Computed values

Ga2Sb2SeSTe4 in P2/m was studied in HSE06+D3(BJ), where its volume equals 26 Å³/atom. Within r2SCAN, Zn₃Se₂Te in No. 44 (under biaxial strain of +1.5% in the (001) plane) (remark: without LO-TO splitting) is found to have a top optical phonon of 211 cm-1.